Calculated properties

With r2SCAN with HSE06 band edges, we obtain for zirconium substituting for yttrium in monoclinic Y2O3 (space group C2/m, monoclinic) (Wyck. 4i, x/a = 0.47, y/b = 0, z/c = 0.19) (remark: further charges may be stable) a number of unpaired electrons in the +1 charge state of 0.00 and a number of unpaired electrons in the 0 charge state of 1. With r2SCAN with HSE06 band edges, we obtain for Mg on In's site in CuMg2InS4 (space group I-42m) (remark: further charges may be stable) a trap level E_t − E_v (0/-) of 0.65 eV and a trap depth E_c − E_t (0/-) of 1.75 eV.